1. bare m-HfO₂(-111) surface, Hf atom (in C4H12HfN2; bonded to 2 N, and to 3 O of the surface) of the adsorbed product of the step Hf(NMe2)3* → Hf(NMe2)2* + NMe2* (earlier: Hf(NMe2)4 dissociates at its bond to NMe2), surface coverage 0.76 nm⁻²: PBEsol ΔSCF on r²SCAN+rVV10 geometries (remark: its lab check passed, but had no case like this; its calibration, in a metal, may not carry over; the product may have lower forms; less sure for a transition metal in a compound) Hf 4f7/2 BE (vs. E_vac of the adsorbate-free surface, one-point calibration to experiment) 20.54 eV